Computed values

| crystal | space group | system | theory | remark | highest Γ-point phonon frequency [cm-1] |
|---|---|---|---|---|---|
| trigonal CoPdSn2 | P-3m1 | - | PET-OMat-S (machine-learned potential) | without LO-TO splitting | 218 |
| trigonal AsNaSn | P3m1 | - | GGA-PBEsol | without LO-TO splitting | 218 |
| D022 vanadium trialuminide | - | [100]–[001] shear strain: +2.25% | PET-OMat-S (machine-learned potential) | without LO-TO splitting | 384 |
| monoclinic Ag2La2O5 | C2/m | - | PET-OMAD-S (machine-learned potential) | without LO-TO splitting | 517 |
| B4P2AsSb | Amm2 | - | GFN1-xTB (tight binding) | without LO-TO splitting | 757 |
| ScAlN2 | Pmmm | - | r²SCAN | without LO-TO splitting | 774 |
| orthorhombic AlGa2In2Sb5 | Imm2 | - | GGA-PBEsol | without LO-TO splitting | 309 |
| tetragonal Cd3GaSr | I4mm | - | r²SCAN | without LO-TO splitting | 178 |
| SrZrAg2Zn2 | P-3m1 | - | HSE | without LO-TO splitting | 180 |
| monoclinic Cu4KRbTe4Tl2 | C2/m | - | r²SCAN | without LO-TO splitting | 184 |
| monoclinic CsH5K4 | C2/m | (001) biaxial strain, ε = -0.5% | r²SCAN | without LO-TO splitting | 771 |
| cubic Li2MgZn | Fm-3m | - | HSE | without LO-TO splitting | 345 |